Computed values

PBEsol on r2SCAN+rVV10 geometries gives an isolated slab with 6 metal-atom layers built from bulk ferroelectric Pca21 HfO2 in the (001) orientation (polar axis c, with 2 × (OH⁻ added on the positive face and H⁺ added on the negative face) per 26 Å² cell, faces named by its polarization as cut) (remark: not checked against measurements; the film left that phase as it relaxed, and what it became depends on the search; rough, as the bare film leaves this phase) an energy change from the bare film (per pair of charges put on the faces, taking up H2O, negative if favorable) of -2.033 eV.
one-shot HSE06 on r2SCAN+rVV10 orbitals and geometries gives an isolated slab with 8 metal-atom layers built from bulk ferroelectric Pca21 ZrO2 in the (011) orientation (polar along c, each face carrying 3 × 2 F in place of 3 O per 38 Å²) (remark: not checked against measurements; includes the effect of the field from its faces' net charge; rough, as the bare film leaves this phase) an energy change from the bare film (per O replaced by 2 F, taking up HF and giving off H2O, negative if favorable) of -1.458 eV.